WOCl$_4$ adsorbate on a clean NiSi(010) substrate, space group Pnma (No. 62, standard setting), b shortest (adsorbed as the whole molecule, 0.89 per square nanometre) was studied in r2SCAN+rVV10 (remark: the thin slab distorts; the surface is metastable, as it has a lower form; at best metastable, as a reacted form is lower in r2SCAN+rVV10), where its largest change in W-O bond length on adsorption equals 0.152 Å.